First-principles data

1. tetragonal PaBO4 [I41/a]: r2SCAN mean atomic volume 10.0 Å³/atom
2. tetragonal Ba4Nd2Cu5TaO14(001) surface [P4/mmm]: r2SCAN specific surface energy 1.33 J/m2
3. monoclinic Ca3MoO6(011) surface [P21/c]: r2SCAN specific surface energy 1.12 J/m2
4. monoclinic BaNiAs2O7(011) surface [P21/c], on: cation: r2SCAN+U energy change upon CO adsorption on a metal or metalloid ion -0.57 eV, energy change upon H2O adsorption on a metal or metalloid ion -1.01 eV, cation-site adsorption energy of CO relative to that of H2O 0.44 eV